compound	symmetry	system	functional	volume [A^3/atom]
Ag₂HgGeTe₄	#82	-0.75% biaxial strain parallel to (001)	PBEsol	31.2